DFT results

Calculations on Sr2Au4InGe3 (P-4m2) with r²SCAN yield a modulus of elasticity in shear of 26.4 GPa, a Young modulus of 71.2 GPa, a Poisson's ratio of 0.35, a mass density of 9.68 g cm⁻³, a bulk modulus under hydrostatic loading of 76.6 GPa and a universal anisotropy index A^U of 0.29.